Calculated properties

With ωB97M-V//ωB97X-D3(BJ), we obtain for F-atom loss on electron ionization of gaseous C2F5CN (products: CF3CFCN⁺ + F + 2 e⁻) (parent molecule: pentafluoropropionitrile) a thermodynamic threshold (T = 0 K) of 14.74 eV. Calculations on the electron-induced dipolar dissociation of gaseous IrH(CO) into H⁻ and Ir(CO)⁺ with r2SCAN-D4//ωB97X-D3(BJ) (remark: not checked against measurements; includes a large, rough spin-orbit shift) yield a thermodynamic threshold (T = 0 K) of 10.85 eV. With CCSD(T)//ωB97X-D3(BJ), we obtain for the electron-induced dipolar dissociation of gaseous SnH2Cl2 into Cl⁻ and SnH2Cl⁺ (remark: not checked against measurements) a thermodynamic threshold (T = 0 K) of 8.22 eV. Calculations on the gas-phase EI fragmentation pathway IrCl(CO)2 + e⁻ → Ir(CO)2 + Cl⁺ + 2e⁻ with B2GP-PLYP-D3(BJ)//ωB97X-D3(BJ) (remark: not checked against measurements) yield a thermodynamic threshold (T = 0 K) of 16.87 eV. With PBE0-D3(BJ)//ωB97X-D3(BJ), we obtain for ReO3⁻ formation from gaseous ReO3H by electron-induced ion-pair dissociation with loss of H⁺ (remark: not checked against measurements) a thermodynamic threshold (T = 0 K) of 13.63 eV. With PBE0-D3(BJ)//ωB97X-D3(BJ), we obtain for fragmentation of a free SiN molecule into the Si⁻ anion and atomic nitrogen upon electron capture (parent molecule: silicon mononitride) (remark: not checked against measurements) a thermodynamic threshold (T = 0 K) of 2.96 eV. Calculations on the gas-phase dissociative ionization e⁻ + AlMe(OH2) → Al(OH2)⁺ + CH3 + 2 e⁻ with CCSD(T)//ωB97X-D3(BJ) (remark: not checked against measurements) yield a thermodynamic threshold (T = 0 K) of 8.09 eV. With B2GP-PLYP-D3(BJ)//ωB97X-D3(BJ), we obtain for the polar dissociation of an isolated RuO2(OH) molecule to RuO2⁺ and OH⁻ by electron impact (remark: not checked against measurements) a thermodynamic threshold (T = 0 K) of 11.68 eV. With CCSD(T)//ωB97X-D3(BJ), we obtain for the gas-phase dissociative electron attachment e⁻ + Si(tBu)Cl2 → SiCl2 + tBu⁻ (remark: not checked against measurements) a thermodynamic threshold (T = 0 K) of 1.74 eV. With CCSD(T)//ωB97X-D3(BJ), we obtain for the gas-phase dissociative ionization e⁻ + Se(NEtMe)(OH) → Se(NEtMe)⁺ + OH + 2 e⁻ (remark: not checked against measurements) a thermodynamic threshold (T = 0 K) of 10.11 eV. Calculations on F⁻ production by DEA to gas-phase RhF(CO)2 with Rh(CO)2 as the neutral fragment with B2GP-PLYP-D3(BJ)//ωB97X-D3(BJ) (remark: not checked against measurements) yield a thermodynamic threshold (T = 0 K) of 0.98 eV. With ωB97M-V//ωB97X-D3(BJ), we obtain for the gas-phase dissociative ionization e⁻ + PF3 → PF2⁺ + F + 2 e⁻ (remark: not checked against measurements) a thermodynamic threshold (T = 0 K) of 14.38 eV.